Relaxed structures from a DFT study of these cases:
- N on O's site with added H near the interface of amorphous Al2O3 on amorphous In3GaZn2O8
- N on O's site near the interface of amorphous Al2O3 on amorphous In3GaZn2O8

They can include metastable forms and reference structures, such as a clean host or a free molecule. Learned potentials proposed many of the starting structures, and made any amorphous part.

A periodic cell (Al52Ga10HIn30NO157Zn20, charge +1, net moment 1 μB), relaxed in HSE06:
271
Lattice="11 0 0 0 11 0 0 0 26.1985" pbc="T T T"
O 7.525 9.469 0.245
O 0.312 10.06 0.203
In 8.225 3.525 0.402
O 5.507 7.178 0.587
In 2.569 3.755 0.656
Zn 6.916 0.232 0.8
Zn 3.584 0.344 0.772
O 9.233 5.171 1.007
Ga 5.726 5.302 1.038
O 5.985 3.202 1.137
In 3.448 7.466 1.093
O 1.3 7.714 1.135
In 9.371 9.093 1.077
O 3.857 5.224 1.413
In 0.092 6.01 1.411
Zn 0.047 2.416 1.611
O 9.176 2.258 1.704
O 3.259 9.673 1.738
O 3.292 2.039 1.916
Zn 1.323 9.714 1.946
O 1.04 3.976 2.266
O 5.848 0.134 2.427
O 9.459 7.489 2.395
O 0.859 0.794 2.566
O 8.854 10.502 2.574
O 6.527 5.678 2.735
Zn 8.466 5.728 2.709
In 5.349 2.133 2.771
O 3.915 7.269 3.143
Zn 4.12 5.179 3.414
Ga 10.322 0.089 3.498
Ga 2.341 1.534 3.471
Zn 8.874 2.715 3.534
O 0.57 6.502 3.603
O 0.246 9.441 3.631
In 4.261 9.445 3.566
O 7.158 1.966 3.939
O 9.441 4.5 4.01
Ga 10.207 7.736 4.1
In 7.257 10.705 4.142
O 4.725 3.513 4.182
O 6.135 8.938 4.186
O 3.515 0.339 4.283
In 0.647 4.436 4.305
Zn 2.315 7.102 4.285
O 10.038 1.484 4.608
In 6.432 6.911 4.556
O 2.661 5.269 4.828
O 1.769 2.577 4.881
O 8.543 7.146 4.988
O 2.938 8.698 5.223
Zn 1.184 9.495 5.378
In 6.313 2.887 5.605
O 8.821 10.181 5.584
O 6.863 4.997 5.652
O 10.838 8.105 5.888
Zn 4.332 0.497 6.029
O 6.353 0.5 5.983
In 8.96 4.994 6.04
In 3.123 3.866 6.188
O 5.18 6.946 6.246
O 0.102 4.857 6.282
In 9.15 1.056 6.471
Zn 1.159 1.595 6.52
O 4.518 2.38 6.594
O 8.112 2.957 6.746
In 8.879 8.411 6.806
O 1.171 10.662 6.868
Zn 0.373 6.577 7.049
In 3.893 8.249 7.096
Zn 5.868 5.472 7.275
O 10.593 2.04 7.49
O 9.344 6.428 7.631
O 4.333 10.275 7.59
O 2.126 2.83 7.751
O 1.782 7.76 7.861
O 4.18 4.705 8.042
O 7.189 8.757 7.951
In 6.453 10.766 7.983
Ga 0.934 9.467 8.212
O 8.366 0.571 8.393
In 4.017 2.532 8.671
In 7.778 2.786 8.835
O 10.19 9.171 8.806
O 5.959 1.718 8.918
O 6.828 4.831 8.895
In 0.362 3.028 9.084
Zn 8.63 5.614 9.237
O 4.392 7.997 9.191
O 9.434 3.862 9.739
Zn 2.26 7.51 9.798
In 6.563 8.143 9.829
O 1.847 9.645 9.82
In 3.982 10.077 9.82
O 3.327 1.045 9.954
In 4.81 5.248 9.98
In 9.283 0.113 10.174
O 6.087 10.165 10.18
O 10.899 1.327 10.328
Ga 10.135 8.09 10.347
O 1.771 3.837 10.374
O 8.497 7.218 10.405
Zn 1.563 0.465 10.582
O 0.503 6.942 10.649
O 4.601 3.303 10.691
Zn 5.93 1.637 10.904
O 7.952 1.7 10.866
O 3.189 6.318 11.03
O 6.003 6.513 11.102
Ga 2.982 2.921 11.529
O 9.829 9.551 11.528
In 1.367 5.362 11.827
In 9.156 3.018 11.855
O 3.763 9.509 11.972
O 2.058 1.464 12.21
Zn 7.839 6.493 12.162
In 4.482 7.467 12.253
O 10.929 3.761 12.505
O 5.362 1.214 12.688
O 8.011 4.623 12.65
O 6.229 8.506 12.73
Zn 5.561 10.318 12.746
O 2.844 4.182 12.87
O 9.94 1.367 13.281
Ga 9.893 9.057 13.318
Ga 0.703 1.797 13.386
O 8.701 7.651 13.532
In 2.513 9.434 13.627
O 0.663 5.818 13.842
O 0.615 8.553 13.842
O 3.419 7.513 13.989
Ga 5.91 2.057 14.197
O 5.684 3.904 14.213
Al 10.898 4.306 14.185
N 1.82 0.358 14.269
Al 7.522 4.251 14.308
Zn 3.874 4.526 14.353
H 2.65 0.91 14.49
O 7.703 2.453 14.481
In 7.084 8.491 14.614
O 6.341 10.444 14.679
O 0.886 2.994 14.786
Al 0.693 7.146 14.927
O 9.463 9.996 14.878
O 9.409 4.529 15.084
In 9.13 1.113 15.228
O 7.255 5.726 15.382
O 3.018 9.334 15.72
Al 3.618 7.588 15.845
O 5.225 1.573 15.91
O 4.04 5.744 15.923
O 10.188 7.277 15.893
Al 8.936 6.006 16.007
O 5.588 7.673 15.97
O 1.895 6.814 16.134
Al 6.132 0.063 16.291
O 2.984 3.502 16.315
Al 9.751 8.979 16.325
Al 5.75 5.852 16.427
Al 1.192 2.639 16.531
Al 1.913 10.407 16.501
O 8.063 8.47 16.626
O 10.365 2.072 16.701
Al 2.353 5.165 16.715
O 7.803 0.418 16.794
O 2.018 1.097 16.823
Al 4.525 2.86 16.966
O 0.303 9.71 16.965
O 0.618 4.329 17.061
O 5.722 4.172 17.236
Al 9.759 3.599 17.402
O 5.471 9.844 17.392
Al 6.523 8.278 17.5
O 8.864 5.176 17.569
O 8.03 2.894 17.844
O 3.791 7.748 17.862
O 6.593 6.415 17.981
Al 7.244 4.454 18.137
O 2.596 10.248 18.232
Al 7.89 1.236 18.354
Al 4.098 9.377 18.38
O 4.18 2.009 18.452
O 2.51 5.315 18.46
Al 2.524 1.144 18.748
O 1.403 2.572 18.75
Al 0.776 9.619 18.743
Al 2.669 6.966 18.977
Al 1.059 4.386 19.084
O 6.445 0.618 19.172
O 10.191 3.508 19.192
O 1.288 8.007 19.181
O 6.776 8.558 19.253
O 10.109 9.113 19.297
O 9.311 0.89 19.36
O 0.787 0.229 19.549
Al 10.862 1.861 19.529
O 0 5.774 19.458
Al 7.168 6.825 19.71
O 7.463 4.762 19.884
Al 10.613 7.448 19.933
Al 5.053 1.557 19.982
Al 9.394 5.059 19.96
O 8.879 6.83 20.039
O 4.491 9.377 20.152
Al 6.336 10.011 20.311
Al 9.429 10.378 20.284
O 3.32 0.9 20.411
O 3.396 6.799 20.565
O 1.803 4.322 20.892
O 5.888 6.41 20.881
O 5.878 2.853 20.973
O 7.926 10.238 21.081
O 0.423 1.925 21.256
Al 6.092 4.655 21.337
Al 4.787 7.779 21.326
O 5.528 0.387 21.388
Al 0.921 0.217 21.489
O 2.029 9.84 21.534
Al 3.75 10.495 21.497
O 9.798 4.657 21.633
Al 2.899 5.509 21.649
O 0.098 7.454 21.638
O 10.374 10.436 21.741
O 6.127 8.814 21.961
Al 1.33 3.121 22.092
O 4.317 4.588 22.212
Al 6.476 1.697 22.316
Al 1.651 8.175 22.396
Al 0.06 5.776 22.53
O 3.573 8.311 22.585
O 8.132 2.314 22.696
Al 7.501 9.601 22.669
O 7.137 4.871 22.836
O 1.837 6.322 22.796
O 2.716 2.439 23.014
Al 8.781 4.128 22.987
O 0.591 4.068 23.333
O 3.933 10.94 23.294
O 0.983 0.443 23.42
Al 10.392 10.006 23.434
Al 4.103 3.412 23.52
O 8.924 8.915 23.467
O 6.973 0.103 23.558
O 5.542 2.395 23.689
O 9.751 5.899 23.759
Al 2.609 0.885 23.885
O 0.695 8.828 23.858
O 4.956 6.468 24.039
Al 6.492 5.781 24.233
Al 4.087 7.928 24.213
Al 8.529 1.547 24.266
Al 5.364 10.824 24.344
Al 9.185 7.392 24.414
O 9.796 0.334 24.557
O 9.31 3.367 24.602
O 7.491 7.135 24.832
O 5.33 9.119 24.807
Al 0.045 3.833 24.97
O 3.974 3.392 25.301
O 2.761 8.05 25.343
Al 0.493 0.594 25.359
O 2.308 0.608 25.553
O 7.427 1.799 25.644
Al 5.653 2.588 25.59
O 6.551 4.636 25.579
Al 0.963 8.412 25.62
O 5.153 0.771 25.83
O 0.415 2.312 25.849
O 10.206 7.782 25.784
Al 6.488 8.228 25.814
O 0.998 4.925 25.972

A periodic cell (Al52Ga10HIn30NO157Zn20, charge +1, net moment 1 μB), relaxed in HSE06:
271
Lattice="11 0 0 0 11 0 0 0 26.1985" pbc="T T T"
O 7.526 9.468 0.246
O 0.314 10.063 0.205
In 8.231 3.52 0.4
O 5.517 7.183 0.6
In 2.575 3.753 0.656
Zn 6.907 0.228 0.789
Zn 3.586 0.342 0.766
O 9.24 5.166 1.012
Ga 5.731 5.304 1.037
O 5.989 3.198 1.137
In 3.453 7.466 1.088
O 1.303 7.715 1.133
In 9.373 9.095 1.076
O 3.863 5.223 1.414
In 0.095 6.013 1.407
Zn 0.053 2.413 1.609
O 9.182 2.255 1.708
O 3.263 9.673 1.738
O 3.297 2.035 1.919
Zn 1.327 9.714 1.944
O 1.05 3.969 2.27
O 5.851 0.128 2.429
O 9.461 7.489 2.397
O 0.863 0.794 2.572
O 8.861 10.497 2.585
O 6.529 5.672 2.742
Zn 8.469 5.725 2.708
In 5.355 2.129 2.768
O 3.918 7.268 3.142
Zn 4.125 5.173 3.413
Ga 10.331 0.089 3.502
Ga 2.346 1.534 3.475
Zn 8.88 2.708 3.538
O 0.574 6.499 3.603
O 0.252 9.439 3.634
In 4.267 9.444 3.562
O 7.164 1.96 3.942
O 9.445 4.495 4.011
Ga 10.211 7.734 4.1
In 7.262 10.701 4.141
O 4.73 3.505 4.182
O 6.138 8.936 4.195
O 3.514 0.334 4.286
In 0.651 4.434 4.302
Zn 2.32 7.099 4.281
O 10.046 1.478 4.623
In 6.434 6.907 4.56
O 2.667 5.266 4.831
O 1.77 2.572 4.893
O 8.547 7.138 4.993
O 2.945 8.693 5.225
Zn 1.192 9.491 5.376
In 6.314 2.879 5.606
O 8.816 10.174 5.597
O 6.865 4.988 5.662
O 10.844 8.099 5.889
Zn 4.328 0.499 6.03
O 6.349 0.499 5.982
In 8.963 4.992 6.036
In 3.116 3.866 6.197
O 0.106 4.844 6.282
O 5.187 6.943 6.255
In 9.158 1.045 6.483
Zn 1.157 1.595 6.533
O 4.513 2.382 6.598
O 8.123 2.944 6.747
In 8.885 8.402 6.811
O 1.186 10.656 6.868
Zn 0.379 6.568 7.045
In 3.896 8.248 7.096
Zn 5.864 5.463 7.28
O 10.6 1.987 7.547
O 9.35 6.416 7.635
O 4.328 10.28 7.597
O 2.122 2.831 7.769
O 1.788 7.752 7.862
O 7.189 8.75 7.95
In 6.459 10.758 7.973
O 4.176 4.704 8.056
Ga 0.941 9.461 8.208
O 8.373 0.557 8.409
In 4.015 2.53 8.677
In 7.774 2.771 8.83
O 10.201 9.153 8.8
O 5.954 1.704 8.899
O 6.829 4.815 8.9
In 0.365 2.998 9.126
Zn 8.63 5.598 9.236
O 4.386 8.005 9.196
O 9.421 3.84 9.765
Zn 2.266 7.497 9.794
In 6.56 8.15 9.827
O 1.852 9.642 9.821
In 3.98 10.082 9.813
O 3.332 1.064 10.01
In 4.824 5.23 9.994
In 9.301 0.112 10.192
O 6.079 10.175 10.173
Ga 10.142 8.063 10.334
O 10.927 1.317 10.42
O 1.765 3.767 10.438
O 8.494 7.206 10.396
O 0.51 6.909 10.645
Zn 1.585 0.418 10.661
O 4.625 3.288 10.69
Zn 5.926 1.576 10.882
O 7.937 1.675 10.86
O 3.199 6.307 11.03
O 5.995 6.526 11.099
Ga 3.034 2.828 11.546
O 9.815 9.519 11.516
In 1.416 5.347 11.841
In 9.043 3.041 11.874
O 3.747 9.527 11.979
Zn 7.802 6.505 12.15
O 2.102 1.39 12.32
In 4.474 7.474 12.26
O 10.87 3.753 12.521
O 7.95 4.639 12.647
O 5.339 1.218 12.674
O 6.217 8.52 12.727
Zn 5.538 10.326 12.773
O 2.847 4.122 12.867
Ga 0.617 2.03 13.086
O 9.937 1.337 13.243
Ga 9.867 8.992 13.298
O 8.662 7.614 13.534
In 2.499 9.44 13.617
O 0.59 8.458 13.759
O 0.709 5.757 13.87
O 3.395 7.515 13.978
Ga 5.889 2.048 14.191
O 5.66 3.893 14.224
Al 10.898 4.286 14.249
H 0.312 0.004 14.252
Al 7.482 4.256 14.311
O 7.7 2.45 14.416
Zn 3.83 4.465 14.394
In 7.068 8.498 14.617
N 1.269 10.868 14.568
O 0.871 2.893 14.709
O 6.341 10.46 14.677
O 9.452 9.977 14.842
Al 0.689 7.123 14.919
O 9.377 4.53 15.065
In 9.117 1.122 15.21
O 7.231 5.728 15.378
O 3.049 9.368 15.708
Al 3.606 7.615 15.842
O 5.242 1.584 15.915
O 4.023 5.766 15.918
O 10.174 7.272 15.865
Al 8.913 6.016 15.993
O 5.581 7.686 15.964
O 1.883 6.842 16.141
Al 6.129 0.07 16.295
O 2.99 3.524 16.257
Al 9.746 8.979 16.319
Al 5.729 5.865 16.428
Al 1.846 10.484 16.38
Al 1.194 2.628 16.457
O 8.055 8.47 16.617
O 10.358 2.08 16.667
Al 2.336 5.18 16.699
O 7.809 0.423 16.78
O 2.043 1.148 16.873
O 0.614 4.321 16.949
Al 4.521 2.871 16.952
O 0.269 9.707 16.972
O 5.714 4.186 17.228
Al 9.764 3.604 17.39
O 5.47 9.853 17.393
Al 6.513 8.286 17.501
O 8.864 5.183 17.552
O 8.029 2.904 17.822
O 3.79 7.753 17.855
O 6.59 6.424 17.976
Al 7.242 4.465 18.125
O 2.564 10.261 18.2
Al 7.894 1.248 18.342
Al 4.062 9.4 18.347
O 4.182 2.048 18.449
O 2.488 5.316 18.445
Al 2.518 1.166 18.72
Al 0.793 9.632 18.715
O 1.402 2.604 18.794
Al 2.666 6.97 18.965
Al 1.077 4.387 19.132
O 6.445 0.634 19.155
O 10.189 3.521 19.176
O 1.292 8.015 19.18
O 6.784 8.566 19.248
O 10.119 9.119 19.301
O 9.31 0.908 19.355
Al 10.865 1.875 19.537
O 0.006 5.778 19.45
O 0.774 0.237 19.557
Al 7.174 6.833 19.704
O 7.466 4.77 19.873
Al 10.622 7.46 19.926
Al 5.051 1.576 19.967
Al 9.397 5.068 19.954
O 8.886 6.835 20.032
O 4.486 9.388 20.13
Al 6.336 10.025 20.291
Al 9.439 10.39 20.273
O 3.323 0.911 20.389
O 3.399 6.795 20.551
O 1.806 4.34 20.913
O 5.893 6.421 20.878
O 5.879 2.867 20.969
O 7.928 10.25 21.064
O 0.415 1.934 21.27
Al 6.096 4.666 21.333
Al 4.786 7.797 21.299
O 5.53 0.402 21.373
Al 0.917 0.222 21.48
O 2.037 9.852 21.541
Al 3.754 10.515 21.474
O 9.804 4.66 21.628
O 0.106 7.455 21.634
Al 2.908 5.527 21.663
O 10.371 10.444 21.741
O 6.121 8.83 21.947
Al 1.333 3.123 22.102
O 4.322 4.598 22.219
Al 6.476 1.707 22.306
Al 1.654 8.183 22.394
Al 0.065 5.781 22.528
O 3.577 8.296 22.577
Al 7.504 9.608 22.649
O 8.133 2.321 22.692
O 7.141 4.877 22.834
O 1.84 6.332 22.807
O 2.721 2.44 23.015
Al 8.786 4.134 22.984
O 0.594 4.074 23.338
O 3.939 10.941 23.281
O 0.982 0.447 23.424
Al 10.39 10.01 23.43
O 6.978 0.107 23.549
Al 4.108 3.415 23.521
O 8.921 8.918 23.459
O 5.546 2.399 23.687
O 9.752 5.903 23.754
Al 2.612 0.88 23.879
O 0.694 8.833 23.857
O 4.954 6.46 24.072
Al 6.496 5.78 24.235
Al 4.088 7.925 24.207
Al 8.525 1.542 24.258
Al 5.368 10.822 24.332
Al 9.186 7.397 24.408
O 9.794 0.334 24.558
O 9.312 3.37 24.602
O 7.494 7.135 24.832
O 5.332 9.118 24.802
Al 0.046 3.832 24.972
O 3.98 3.391 25.303
O 2.764 8.057 25.341
Al 0.496 0.595 25.351
O 2.313 0.606 25.548
O 7.429 1.798 25.642
Al 5.657 2.586 25.588
O 6.56 4.637 25.584
Al 0.964 8.415 25.617
O 5.157 0.767 25.824
O 0.419 2.311 25.85
O 10.207 7.785 25.782
Al 6.489 8.227 25.811
O 1 4.923 25.977

A periodic cell (Al52Ga10HIn30NO157Zn20), relaxed in HSE06:
271
Lattice="11 0 0 0 11 0 0 0 26.1985" pbc="T T T"
O 7.542 9.465 0.245
O 0.334 10.058 0.205
In 8.244 3.52 0.402
O 5.532 7.181 0.609
In 2.586 3.747 0.66
Zn 6.935 0.226 0.803
Zn 3.606 0.335 0.774
O 9.249 5.164 1.022
Ga 5.743 5.3 1.044
O 5.998 3.192 1.138
In 3.466 7.463 1.095
O 1.315 7.708 1.136
In 9.386 9.09 1.081
O 3.873 5.219 1.414
In 0.106 6.006 1.418
Zn 0.061 2.405 1.617
O 9.189 2.254 1.71
O 3.274 9.668 1.746
O 3.305 2.03 1.919
Zn 1.337 9.713 1.952
O 1.056 3.964 2.272
O 5.863 0.126 2.427
O 9.468 7.484 2.397
O 0.871 0.787 2.576
O 8.864 10.498 2.577
O 6.537 5.668 2.746
Zn 8.476 5.721 2.723
In 5.364 2.124 2.772
O 3.92 7.26 3.147
Zn 4.132 5.17 3.42
Ga 10.332 0.08 3.507
Ga 2.355 1.532 3.479
Zn 8.883 2.703 3.542
O 0.577 6.492 3.602
O 0.254 9.433 3.632
In 4.264 9.436 3.579
O 7.168 1.956 3.949
O 9.448 4.489 4.021
Ga 10.21 7.725 4.106
O 4.743 3.504 4.175
O 6.141 8.929 4.192
In 7.262 10.698 4.154
O 3.532 0.339 4.286
In 0.656 4.426 4.309
Zn 2.321 7.092 4.291
O 10.044 1.473 4.617
In 6.438 6.901 4.575
O 2.672 5.259 4.831
O 1.777 2.573 4.886
O 8.546 7.136 4.989
O 2.938 8.692 5.222
Zn 1.183 9.482 5.388
In 6.314 2.884 5.613
O 8.827 10.171 5.587
O 6.866 4.995 5.673
O 10.839 8.091 5.884
Zn 4.334 0.504 6.042
O 6.356 0.494 5.992
In 8.967 4.974 6.054
In 3.114 3.881 6.225
O 5.162 6.93 6.247
O 0.116 4.856 6.282
In 9.157 1.044 6.487
Zn 1.16 1.593 6.527
O 4.519 2.39 6.604
O 8.113 2.944 6.747
In 8.884 8.403 6.822
O 1.155 10.658 6.868
Zn 0.374 6.574 7.063
In 3.89 8.247 7.106
Zn 5.858 5.469 7.299
O 10.595 2.043 7.493
O 9.348 6.412 7.634
O 4.326 10.273 7.586
O 2.125 2.819 7.757
O 1.78 7.767 7.856
O 7.179 8.733 7.948
In 6.447 10.75 7.996
O 4.163 4.71 8.061
Ga 0.928 9.475 8.224
O 8.365 0.552 8.4
In 4.006 2.519 8.692
In 7.772 2.771 8.844
O 10.177 9.142 8.777
O 5.956 1.707 8.927
O 6.812 4.82 8.908
In 0.363 3.001 9.114
Zn 8.626 5.585 9.237
O 4.384 8.002 9.192
O 9.424 3.833 9.709
Zn 2.233 7.524 9.807
In 6.546 8.126 9.838
O 1.829 9.637 9.834
In 3.972 10.068 9.841
O 3.307 1.02 9.944
In 4.774 5.23 10.02
In 9.264 0.1 10.198
O 6.082 10.15 10.164
O 10.901 1.286 10.332
Ga 10.109 8.06 10.319
O 1.779 3.812 10.381
O 8.47 7.186 10.398
O 0.484 6.928 10.621
Zn 1.571 0.453 10.665
O 4.583 3.276 10.694
Zn 5.934 1.652 10.924
O 7.957 1.685 10.882
O 3.169 6.345 11.032
O 5.965 6.513 11.122
O 9.782 9.501 11.517
Ga 2.956 2.894 11.566
In 1.371 5.375 11.846
In 9.18 3.002 11.873
O 3.719 9.528 12.005
Zn 7.795 6.41 12.141
O 2.112 1.425 12.284
In 4.446 7.481 12.287
O 10.81 4.039 12.411
O 7.902 4.55 12.615
O 5.35 1.214 12.691
O 6.195 8.528 12.736
O 2.9 4.218 12.831
Zn 5.51 10.325 12.792
O 10.001 1.49 13.303
Ga 9.868 8.905 13.283
O 8.639 7.554 13.526
Ga 0.839 1.498 13.573
O 0.579 8.354 13.724
In 2.45 9.455 13.661
O 0.86 5.686 14.007
O 3.387 7.546 14.017
Al 10.929 4.238 14.138
Ga 5.88 2.039 14.214
O 5.649 3.881 14.261
Al 7.488 4.218 14.296
Zn 3.823 4.488 14.396
O 7.679 2.425 14.477
N 1.228 10.932 14.549
In 7.077 8.495 14.61
H 0.337 10.445 14.558
O 0.952 2.937 14.717
O 6.359 10.459 14.685
O 9.467 9.941 14.814
O 9.422 4.5 15.022
Al 0.722 7.091 14.959
In 9.127 1.114 15.203
O 7.256 5.696 15.374
O 3.091 9.393 15.756
O 5.24 1.568 15.941
O 4.036 5.783 15.928
Al 8.954 5.962 15.949
O 10.179 7.258 15.871
Al 3.623 7.64 15.867
O 5.606 7.682 15.97
O 1.901 6.885 16.221
Al 6.152 0.066 16.302
O 3.013 3.541 16.281
Al 9.754 8.967 16.316
Al 1.858 10.533 16.325
Al 5.752 5.86 16.419
Al 1.22 2.656 16.468
O 8.06 8.505 16.619
O 10.387 2.086 16.661
Al 2.368 5.202 16.714
O 7.834 0.419 16.789
O 2.065 1.175 16.899
Al 4.539 2.876 16.962
O 0.283 9.719 16.955
O 0.652 4.313 17.056
O 5.731 4.189 17.238
Al 9.782 3.588 17.405
O 5.496 9.857 17.409
O 8.889 5.167 17.532
Al 6.53 8.286 17.504
O 8.043 2.898 17.835
O 3.834 7.762 17.881
O 6.62 6.42 17.974
Al 7.266 4.469 18.118
O 2.576 10.283 18.222
Al 7.913 1.244 18.348
Al 4.072 9.418 18.34
O 4.205 2.06 18.467
O 2.533 5.32 18.465
Al 2.544 1.172 18.728
Al 0.815 9.637 18.694
O 1.424 2.591 18.857
Al 2.69 6.979 18.967
Al 1.092 4.387 19.094
O 6.464 0.634 19.166
O 10.192 3.511 19.195
O 1.314 8.023 19.182
O 6.803 8.56 19.256
O 10.136 9.112 19.29
O 9.324 0.908 19.368
O 0.024 5.775 19.452
O 0.766 0.221 19.584
Al 10.881 1.873 19.564
Al 7.196 6.829 19.701
O 7.485 4.771 19.873
Al 10.646 7.458 19.92
Al 5.072 1.578 19.975
Al 9.42 5.063 19.96
O 8.908 6.831 20.039
O 4.508 9.396 20.136
Al 6.358 10.025 20.287
Al 9.469 10.383 20.27
O 3.344 0.914 20.404
O 3.413 6.806 20.562
O 1.813 4.348 20.922
O 5.912 6.422 20.881
O 5.9 2.87 20.978
O 7.953 10.242 21.062
O 0.42 1.923 21.302
Al 6.117 4.669 21.331
Al 4.805 7.802 21.296
O 5.555 0.404 21.384
Al 0.93 0.21 21.485
Al 3.776 10.516 21.479
O 9.821 4.657 21.637
O 0.132 7.449 21.632
O 2.061 9.852 21.559
Al 2.923 5.528 21.662
O 10.386 10.428 21.753
O 6.14 8.83 21.958
Al 1.35 3.124 22.101
O 4.338 4.598 22.223
Al 6.494 1.71 22.309
Al 1.676 8.178 22.397
Al 0.089 5.776 22.529
O 3.6 8.292 22.585
Al 7.527 9.607 22.647
O 8.15 2.319 22.7
O 7.159 4.876 22.839
O 1.862 6.33 22.819
O 2.736 2.435 23.02
Al 8.805 4.131 22.991
O 0.614 4.07 23.345
O 3.96 10.939 23.288
O 0.997 0.43 23.443
Al 10.41 10.004 23.441
Al 4.122 3.413 23.522
O 8.937 8.914 23.467
O 7.003 0.104 23.558
O 5.563 2.399 23.692
O 9.774 5.902 23.757
Al 2.629 0.874 23.884
O 0.709 8.819 23.863
O 4.969 6.452 24.089
Al 6.513 5.776 24.241
Al 4.105 7.918 24.213
Al 8.535 1.53 24.262
Al 5.389 10.816 24.337
Al 9.203 7.394 24.412
O 9.807 0.329 24.567
O 9.328 3.369 24.608
O 7.511 7.13 24.838
O 5.348 9.113 24.808
Al 0.062 3.829 24.976
O 3.993 3.387 25.305
O 2.781 8.055 25.348
Al 0.515 0.591 25.356
O 2.334 0.608 25.557
O 7.444 1.794 25.647
Al 5.668 2.578 25.593
O 6.578 4.636 25.591
Al 0.98 8.408 25.623
O 5.173 0.761 25.826
O 10.22 7.782 25.788
Al 6.505 8.222 25.816
O 0.434 2.308 25.856
O 1.013 4.92 25.983
